[PET-OMAD-S (machine-learned potential)] Hf3TiPt18In2 (I4mm): volume = 15.7 Å³ per atom
[r2SCAN-L] LaIrIn2 (Cmcm), (001) facet, t_film = 16.3 Å: theoretical E_gap = 0.00 eV
[DFT-HSE06] CsRbCa2Bi2 (P4mm): bulk modulus = 17 GPa
[DFT-PBEsol] Al2Cu (P2_1/m), (010) facet, t_film = 7.0 Å: work function Φ = 4.17 eV
[r2SCANh] Na3InSb2 (P21/c), Ge substituting for Sb (site 3 of 4), 1 in 16 (remark: doubtful: the cell isn't fully relaxed): theoretical widest band gap in the vicinity of the Fermi level = 0.390 eV, M_tot per cell = 1 μB, largest local magnetic moment (spin contribution) = 0.321 μB
[DFT-PBEsol] TaNb3C4 (Pm-3m), neutral Nb vacancy (V_{Nb}), 32-atom simulation cell, with respect to the elemental phases (remark: doubtful): defect formation enthalpy ΔH_f = 5.05 eV
[r2SCAN+D3(BJ)] NbWS2Se2 (Cm), neutral Cu interstitial, 24-atom cell, from the pure elements: defect formation enthalpy ΔH_f = -0.37 eV
[HISS] Mn3Rh (Pm-3m), (111) facet, t_film = 8.2 Å (remark: doubtful: it includes the strain energy of another functional's geometry): specific surface energy = 3.11 J/m2
[r2SCAN+D3(BJ)-ATM] V7Mo2 (C2/m), (100) surface, 17.9 Å film: work function Φ = 3.79 eV
[DFT (LDA)] tetragonal molybdenum digermanide, Ni at the Ge position (Ni_{Ge}), 1-in-18 replacement: D(E) averaged from about 0.4 eV below to about 0.4 eV above E_F = 0.433 states/eV per atom
[DFT-PBEsol] Ti4VPd3 (P4/mmm): D(E) averaged from about 0.4 eV below to about 0.4 eV above E_F = 1.130 states/eV per atom
[DFT-r2SCAN] Sc4SiGe3O14 (R-3m) (remark: doubtful): electron effective mass m* = 1.89 mₑ